Compound  Space group  Functional  Result
orthorhombic CaLa5In6  No. 65  r2SCAN  Ca 3d partial density of states at the Fermi level per eV per Ca atom 0.26; La 5d partial density of states at the Fermi level per eV per La atom 0.68; La 4f partial density of states at the Fermi level per eV per La atom 0.078; In 5s partial density of states at the Fermi level per eV per In atom 0.038; In 5p partial density of states at the Fermi level per eV per In atom 0.28
orthorhombic CoNiGa3  No. 74  r2SCAN  Co 3d partial density of states at the Fermi level per eV per Co atom 0.60; Ni 3d partial density of states at the Fermi level per eV per Ni atom 0.32; Ga 4s partial density of states at the Fermi level per eV per Ga atom 0.027; Ga 4p partial density of states at the Fermi level per eV per Ga atom 0.17